First-principles data

1. anatase TiO2, Mn(Ti) defect, charge -1, spin 2, about D2d symmetry, nucleus: Mn with 6 O at 1.90 to 2.02 Å, part of the defect and with the most spin: DD-PBE0 on HSE06 geometries site spin magnetisation (Voronoi-cell integration) 3.665 electrons
2. clean gold (111) surface, ordered monolayer of the alcohol C10H5F17O (R-OH → RO* + ½ H2, R = 1H,1H,2H,2H-perfluorodecyl): BEEF-vdW on rev-vdW-DF2 geometries (remark: this kind of calculation missed its lab check; without the herringbone reconstruction) surface density that minimises the energy per adsorbed molecule (2.29, 2.75 and 3.43 compared) 3.43 molecules/nm²